Simulation summary

Q: What does r2SCAN meta-GGA give for a complex of hafnium at the gallium position and lithium at the gallium position in β-gallium oxide (-1 charge state, on the gallium site with 6 oxygen neighbors between 1.94 and 2.07 Å) (remark: such values missed their lab check, which had only other elements)?
A: The initial-state Ga 2p binding-energy shift from the perfect crystal (one atom 2.8 Å from the defect's centre) is -0.44 eV, the initial-state Ga 2p binding-energy shift from the perfect crystal (one atom 4.0 Å from the defect's centre) is -0.59 eV, the initial-state Ga 2p binding-energy shift from the perfect crystal (one atom 4.1 Å from the defect's centre) is -0.59 eV and the initial-state Ga 2p binding-energy shift from the perfect crystal (one atom 4.4 Å from the defect's centre) is -0.71 eV.

Q: What does HSE06 on r2SCAN geometries give for an O atom (bonded to 2 In and 2 Zn at 1.94 to 2.29 Å) in amorphous InGaZnO_x (In/Ga/Zn molar ratio 3/1/1) (quenched sample no. 6, free of defects) (remark: such values missed their lab check; a learned potential made the glass)?
A: The quadrupole coupling C_Q of ¹⁷O is -1.86 MHz.

Q: What does DFT (PBEsol) give for the band of the O-H stretch of weakly hydrogen-bonded OH bonded to Si and Zn (one mode per cell) at the reacting site before the step Zn-O-H* + HfCl4 → Zn-O-HfCl3* + HCl (earlier: ZnMe2 binds at O-H and loses Me as CH4, then H2O replaces the grafted group's Me with OH, releasing CH4) on α-cristobalite SiO2(101) with 4.9 single silanols per nm² (1.6 nm² cell)?
A: The mean length of the stretching bonds is 0.985 Å.

Task: estimate the PBEsol on HSE06 geometries result for a complex of phosphorus at the carbon position and phosphorus at the silicon position in 4H-silicon carbide (4H polytype, charge +1, spin 1/2, on the hexagonal site of C and the quasi-cubic site of Si, about Cs symmetry, nucleus: P with 3 Si at 2.15 to 2.17 Å and 1 P at 2.20 Å, part of the defect, 2.2 Å from the atom with the most spin) (remark: this charge is never the stable one).
Answer: net spin on the atom (in its Voronoi cell) 0.074 electrons

Q: What does rev-vdW-DF2//r2SCAN+rVV10 give for the reaction HF(g) → F(surface) + 1/2 H2(g) on initially bare ZrN(100), after adsorbing 2.4 F per nm² (0.84 nm² cell) (remark: not checked against measurements)?
A: The mean reaction energy (from zero up to this coverage) is -2.18 eV.

Q: What does r2SCAN+rVV10 give for the etch step (*Si)(*SiH)Si(OH)2 + H2O(g) + H2O(g) → (*SiH)Si(OH)3 + *SiH + H2O(g) (H2O breaking the Si-Si back bond, with a second H2O as the proton's relay; once the site has reacted with 1 H2O) on Si(110) with a monolayer of H (one on each outermost Si atom) (1.25 nm² surface cell) (remark: the relay never takes the proton; the saddle covers only a later part of the step)?
A: The lower bound on the transition state's imaginary frequency is 843 cm-1.

Task: estimate the ωB97M-V//ωB97X-D3(BJ) result for the gas-phase ion-pair formation e⁻ + WO2(OtBu)2 → WO2(OtBu)⁻ + OtBu⁺ (rearranged) + e⁻ (remark: not checked against measurements).
Answer: thermochemical threshold energy at 0 K 8.53 eV

Q: What does HSE06 on r2SCAN geometries give for an O atom (bonded to 3 Ga; 2.78 Å from the defect) at an O vacancy holding one H (charge -1; as H on metal; the missing O was bonded to 3 Ga; nearest metals Ga at 1.5 Å, Ga at 1.5 Å, Ga at 1.8 Å, Ga at 3.3 Å and Ga at 3.5 Å) in a-Ga-Zn-O (cation ratio Ga:Zn = 5:1) (remark: such values missed their lab check; a learned potential made the glass; metals trap two of the electrons)?
A: The quadrupole coupling C_Q of ¹⁷O is 4.76 MHz.

Q: What does harmonic transition-state theory on r2SCAN+rVV10//rev-vdW-DF2 give for the reaction Ir(cod)(Cp)* → Ir(cyclo[CCH2CH2CHCHCH2CH2CH])(Cp)* + H* on Ir(211) (cod: 1,5-cyclooctadiene) (remark: the same calculation in rev-vdW-DF2 missed its lab check on barriers; an adsorbate's ring lies on the surface, and has nearly left its metal; the barrier may be far too high, as the path may not begin at the reactant's lowest pose)?
A: The log10 of the forward rate constant in s⁻¹ (200 °C) is 2.5, the log10 of the forward rate constant in s⁻¹ (300 °C) is 4.3 and the log10 of the forward rate constant in s⁻¹ (400 °C) is 5.6.

Task: estimate the CCSD(T)//ωB97X-D3(BJ) result for gaseous MnCpF (name: (cyclopentadienyl)fluoromanganese) (remark: not checked against measurements; spin-contaminated).
Answer: adiabatic ionization energy 8.32 eV and vertical electron affinity 0.15 eV

Q: What does r2SCAN molecular dynamics give for the recoil ejection of HfF from the surface of fluorinated monoclinic HfO2(-111), with 18.3 F per nm² (kick along the outward normal to the group HfF as a whole, which has 3 Hf-O and 4 Hf-F bonds to the surface and whose Hf lies 1.78 Å below the highest atom, 1.31 nm² cell at 0 K, one trajectory after a recoil of 13.84 eV, the departing fragment being the kicked atoms with any ligands that hung on them, less any that have broken away)?
A: The force pulling the departing fragment back (at 139.85 fs) is -0.36 eV/Å, the force pulling the departing fragment back (at 166.85 fs) is 1.23 eV/Å, the force pulling the departing fragment back (at 196.85 fs) is 0.20 eV/Å and the force pulling the departing fragment back (at 229.85 fs) is -0.77 eV/Å.

Q: What does HISS give for a V_O + NH complex near the a-HfO2/a-SiO2 interface (in the amorphous HfO2, 0.3 Å away from interface 1) (remark: one site in one model; includes a wider rearrangement of the stack; not checked against measurements)?
A: The binding energy (positive if bound) relative to a free NH radical (Fermi level at the CBM of amorphous HfO2) is 8.26 eV.

Task: estimate the r2SCAN meta-GGA result for an O atom (bonded to 2 Ga and 1 Zn; 3.93 Å from the defect) at an O vacancy holding one H (charge +1; as H on metal; the missing O was bonded to 1 In, 1 Ga and 2 Zn; nearest metals Zn at 1.9 Å, Zn at 2.0 Å, Ga at 2.4 Å, In at 2.4 Å and Zn at 2.9 Å) in amorphous InGaZnO_x (In/Ga/Zn molar ratio 1/3/6) (remark: such values missed their lab check; a learned potential made the glass).
Answer: quadrupole coupling C_Q of ¹⁷O 4.67 MHz and field-gradient asymmetry η 0.82

Task: estimate the PBE0-D3(BJ) on r2SCAN+rVV10 geometries result for one He atom in non-crystalline Ta3N5 (at one cell's bottleneck, in a ring of 5 Ta and 5 N atoms, centred 1.65 Å from the nearest atom of the undisturbed glass, closest contact He to Ta 2.02 Å) (remark: not checked against measurements; a learned potential made the glass; bonds of the glass change).
Answer: barrier to permeation (highest point of the easiest path through the glass, relative to the free gas) 1.63 eV and barrier to diffusion (highest point of the easiest path through the glass, relative to the lowest site) 1.52 eV

Task: estimate the ωB97M-V//ωB97X-D3(BJ) result for the gas-phase ligand-exchange reaction VOCl3 + SiH2Cl2 → VH(O)Cl2 + SiHCl3.
Answer: Eckart tunneling factor at the highest transition state (100 °C) 1, Eckart tunneling factor at the highest transition state (200 °C) 1, Eckart tunneling factor at the highest transition state (300 °C) 1 and Eckart tunneling factor at the highest transition state (400 °C) 1

Task: estimate the r2SCAN meta-GGA result for an In atom (neighbours O at 2.12, 2.18, 2.29, 2.31 and 2.63 Å; H at 1.72 Å; nearest metal In at 3.38 Å; 1.72 Å from the defect) at interstitial H (charge -1; as H on metal; nearest metals In at 1.7 Å, In at 3.1 Å, In at 3.1 Å, In at 3.2 Å and In at 3.5 Å) in amorphous In2O3 (a-In2O3) (remark: not checked against measurements; a learned potential made the glass; usually not the lowest form at this charge; includes a lasting rearrangement of the glass; without the cell's charged background, about 0.2 eV higher per unit of positive charge; with the core hole its sign may differ).
Answer: initial-state In 1s binding-energy shift (relative to its element's mean in the defect-free film) 0.17 eV and initial-state In 1s binding-energy shift (relative to the same atom without the defect) -0.14 eV

Q: What does harmonic transition-state theory on r2SCAN+rVV10//rev-vdW-DF2 give for CH2C* → CHC* + H* on Al/Cu-terminated θ-CuAl2(101) (remark: the same calculation in rev-vdW-DF2 missed its lab check on barriers)?
A: The log10 of the backward rate constant in s⁻¹ (300 °C, per site at unit coverages) is 3.8.

Q: What does r2SCAN meta-GGA give for an O atom (bonded to 1 In, 1 Ga and 1 Zn; 3.97 Å from the defect) at an O vacancy (charge 0; the missing O was bonded to 1 In and 2 Ga; nearest metals In at 1.3 Å, Ga at 1.8 Å, Ga at 2.4 Å, In at 3.3 Å and Zn at 3.5 Å) in amorphous In-Ga-Zn oxide (In:Ga:Zn = 2:3:1) (remark: such values missed their lab check; a learned potential made the glass)?
A: The quadrupole coupling C_Q of ¹⁷O is 5.07 MHz and the field-gradient asymmetry η is 0.12.

Task: estimate the HSE06 ΔSCF on r2SCAN+rVV10 geometries result for a C atom (in C2H6Al; bonded to 3 H and Al; C-Al 1.97 Å) of the adsorbed product of the step AlMe3 → AlMe2* + Me* on clean GaAs(110) (coverage 0.74 × 10¹⁴ cm⁻²) (remark: not checked against measurements; the product may have lower forms).
Answer: core-level C 1s binding-energy shift (relative to C bonded to 3 H and Al in gaseous AlMe3) -1.11 eV

Q: What does r2SCAN+rVV10 give for the reaction Si-C + HCl → Si-Cl + H-C of one molecule with one Si-C bond in hydrogen-free a-SiOC containing 9 at.% carbon (Si42C10O64 cell) (product end of the path, representative 1.89 Å Si–C bond, Si with 2 O and 2 C, departing C with 4 Si at 84°, 103° and 112° to the bond) (remark: the glass is a bond-switching model; other bonds change too)?
A: The distance from the attacked Si to the leaving C is 3.05 Å, the distance from the attacked Si to the molecule's Cl is 2.04 Å, the distance from the molecule's Cl to the transferred H is 3.76 Å and the distance from the leaving C to the transferred H is 1.11 Å.

Task: estimate the PBEsol on r2SCAN+rVV10 geometries result for perovskite-structured NaTaO3 ((110) layer biaxially strained by 0%, P-1 space group, pseudocubic a axis no longer than b) (remark: not checked against measurements).
Answer: mean Born effective charge of O along a -3.12 e, mean Born effective charge of O along b -3.14 e and mean Born effective charge of O along c -3.13 e

Task: estimate the r2SCAN on HSE06 geometries result for a complex of aluminum at the zirconium position and hafnium at the zirconium position in m-zirconia (charge 0, spin 1/2, about C1 symmetry, nucleus: O with 3 Zr at 2.05 to 2.20 Å, 2.76 Å from the atom with the most spin) (remark: a lower, rearranged state exists; in a test radical the isotropic part was over 25% off the all-electron value).
Answer: isotropic ¹⁷O hyperfine coupling a -11.0 MHz and axial ¹⁷O hyperfine coupling b (A∥ = a + 2b) -8.85 MHz

Task: estimate the r2SCAN meta-GGA result for the substitutional-interstitial Co-N pair (Co on the Cu site) in copper [Fm-3m] (108-site supercell, pair separation 1.79 Å, 4 common host neighbors, N coordinated by 5 Cu).
Answer: change in the relaxation volume on pairing -1.2 Å³, largest displacement of a host atom 0.14 Å, Bader charge of Co 0.33 e, shortest Co-Cu distance 2.49 Å, displacement of Co off the lattice site 0.09 Å and Bader charge of N -1.18 e

Task: estimate the r2SCAN on HSE06 geometries result for niobium at the silicon position in β-silicon nitride (charge -1, spin 1, about Cs symmetry, nucleus: Nb with 5 N at 1.96 to 2.60 Å, part of the defect and with the most spin) (remark: transition-metal guests' couplings missed their lab check; the orbital term is left out, and may be large; in a test radical the isotropic part was over 25% off the all-electron value).
Answer: axial ⁹³Nb hyperfine coupling b (A∥ = a + 2b) 29.7 MHz